Simulation summary

| Formula | Case | Method | Remark | Activation barrier from the adsorbed reactant [eV] | Energy of the transition state relative to the gas-phase reactant [eV] | Energy of the transition state less that on the clean surface, both relative to the gas [eV] |
|---|---|---|---|---|---|---|
| reaction Ru(Me-amd)2(CO)2* → Ru(CH3NC(CH3)NCH2)(Me-amd)(CO)2* + H* on Ru(0001) precovered with 5.0 H per nm² | 1.59 nm² cell, Me-amd: N,N'-dimethylacetamidinate | r2SCAN+rVV10//rev-vdW-DF2 | the same calculation in rev-vdW-DF2 missed its lab check on clean surfaces' barriers; the search may have missed a lower arrangement of the layer | 0.69 | -3.58 | 0.06 |